compound & system & functional & remark & lower limit of log10 of the uptake rate on W(110) over that on Si3N4 (150 °C) & lower limit of log10 of the uptake rate on W(110) over that on Si3N4 (250 °C) & lower limit of log10 of the uptake rate on W(110) over that on Si3N4 (350 °C) & upper limit of log10 of the uptake rate on W(110) over that on Si3N4 (150 °C) & upper limit of log10 of the uptake rate on W(110) over that on Si3N4 (250 °C) & upper limit of log10 of the uptake rate on W(110) over that on Si3N4 (350 °C) \\
\hline
bare W(110) against amorphous Si3N4 having 4.3 NH2 and 4.3 NH sites per nm² & initial uptake of dichlorobis(cyclopentadienyl)hafnium after the inhibitor acetic acid (100 Pa; a full layer wherever it stays), at 10 Pa precursor & transition-state theory on rev-vdW-DF2//r²SCAN+rVV10 (no better than guessing on published processes) & this method missed its lab check on sticking probabilities; first steps on ideal surfaces, not a film's selectivity; one patch of a glass that a learned potential made; the limits are for a further step that takes 1 s or no time; the reference surface relaxed to a lower form; the slab has a lower form; this approach missed its lab check on selectivity; uptake on Si3N4 is rough; uptake on W(110) may be too low & -40.4 & -32.5 & -27.2 & -25.8 & -20.7 & -17.3 \\